DFT results

| crystal | case | method | remark | result |
|---|---|---|---|---|
| hydrogen-passivated silicon (110) surface outside the reaction site | reaction Ge2H6(g) → Ge2H5* + H* (dissociative adsorption) at two bonded surface atoms (bare Si and bare Si), surface supercell of 1.25 nm² | HSE06-D3(BJ)//r²SCAN+rVV10 with a ωB97M-V cluster correction | not checked against measurements; other bonds change too; the product isn't quite the equation's | reaction energy (from the separated reactants to the product) -1.44 eV |
| CH3CO(ads) → CH2CO(ads) + H(ads) on the Rh(111) surface | - | r²SCAN+rVV10//rev-vdW-DF2 | not checked against measurements; the slab's lower magnetic state isn't used | reaction energy (each species adsorbed separately) 0.04 eV |